Simulation summary

| Formula | Symmetry | Theory | Result |
|---|---|---|---|
| Mo3 O8 Zn2 | P6$_{3}$mc, no. 186 | r²SCAN+U | density 6.35 g/cm³; energy above competing phases 94 meV/atom |
| Be2 O7 Si2 Sr1 | Pmn2$_{1}$, no. 31 | r²SCAN | density 3.56 g/cm³; energy above competing phases -8 meV/atom; cohesive energy 6.35 eV/atom |
| Hf18 Li5 Mg1 N24 | P$\bar{3}$m1, no. 164 | r²SCAN | magnetic moment 0.0 μB per atom |
| GdZr2Ni2RuSb3 | P3m1 | r²SCAN | density 8.30 g/cm³; energy above competing phases 13 meV/atom; cohesive energy 5.16 eV/atom |